r2SCAN ΔSCF predicts that a vacancy of O in InGaZnO4 [P2/m] (Ga and Zn ordered in rows, charge 0, on the O site with 2 Ga at 1.88 to 2.15 Å and 2 Zn at 1.97 Å, atom: O with 2 Ga at 1.86 to 1.92 Å and 2 Zn at 2.01 to 2.28 Å, 2.6 Å from the defect) (remark: such values missed their lab check) has an O 1s core-level shift relative to the same site in the perfect crystal of 0.24 eV, an O 1s core-level binding energy shift relative to the average over O sites in the perfect crystal of 0.51 eV, an initial-state term of ΔE_B(O 1s) (defective minus perfect crystal, same site) of 0.38 eV and a core-hole screening component of the oxygen 1s XPS chemical shift vs. the same crystallographic site in the defect-free crystal of -0.14 eV.